DFT results

* YZrTiNi9 (space group R3m), -2% equibiaxial strain in (0001): HSE electronic DOS in a window of about ±0.4 eV centered on the Fermi energy 0.610 states/eV per atom, strain energy 10.97 meV/atom, average in-plane stress (tensile positive) -7.146 GPa
* PdPt2Ni8 (space group C2/m): SevenNet-0 (machine-learned potential) (remark: without LO-TO splitting) top zone-centre optical mode 244 1/cm
* Ba3Pd2Zn2 (space group Immm): r²SCAN electronic DOS in a window of about ±0.2 eV centered on the Fermi energy 0.587 states/eV per atom
* NbNi6Ge6 (space group P6/mmm): r²SCAN bulk modulus 176 GPa
* Sr2Mg3GaSn4 (space group P-4m2): r²SCAN crystal density 4.772 g/cm³, mean nearest-neighbor separation 2.993 Å, lattice parameter along the a axis 4.849 Å, lattice parameter c 11.73 Å, first-shell ⟨d⟩ at the Mg site 2.863 Å
* Cd4HgSTe4 (space group R3m): r²SCAN bulk modulus 43 GPa
* In2Te (space group Fmm2), +1.8% shear strain between [100] and [010]: MS-PBEl electronic DOS in a window of about ±0.2 eV centered on the Fermi energy 0.313 states/eV per atom, average Fermi velocity 7.027 10⁵ m/s
* Hf2Ta3Si4 (space group P2_1/c): optB88-vdW calculated electronic band gap 0.00 eV